First-principles data

* Ba2GeP2(11-1) slab [P2_1/c]: r2SCAN+rVV10 ionization energy 3.0 eV